{"formula": "KNa2Nb3S9", "sg": "P3m1", "xc": "PBEsol", "remark": "doubtful: it includes the strain energy of another functional's geometry", "excess enthalpy over a mechanical mixture of R3m KNbS3 and R3m NaNbS3 [meV atom⁻¹]": 0.174}